DFT results

According to LAK on r2SCAN geometries, an O atom (bonded to 1 In and 2 Ga; 2.72 Å from the defect) at an O vacancy (charge 0; the missing O was bonded to 2 In and 1 Ga; nearest metals In at 1.6 Å, In at 1.8 Å, In at 2.7 Å, Ga at 2.8 Å and Ga at 3.4 Å) in a-In–Ga–Zn–O with cation ratio In:Ga:Zn = 2:1:1 (remark: such values missed their lab check; a learned potential made the glass) has a quadrupole coupling C_Q of ¹⁷O of 4.33 MHz.